1. AlI3 on Al/Co-terminated CoAl(110): RPBE//rev-vdW-DF2 (remark: the same calculation in rev-vdW-DF2 missed its lab check on binding energies; an adsorbate has partly split) harmonic Gibbs free energy of adsorption at 10 Pa and 200 °C -0.71 eV, harmonic Gibbs free energy of adsorption at 10 Pa and 300 °C -0.43 eV, harmonic Gibbs free energy of adsorption at 10 Pa and 400 °C -0.16 eV
2. the gas-phase dissociative electron attachment e⁻ + TeH(OMe) → Te(OMe)⁻ + H: ωB97M-V//ωB97X-D3(BJ) (remark: not checked against measurements) 0 K thermochemical limit for the reaction 0.72 eV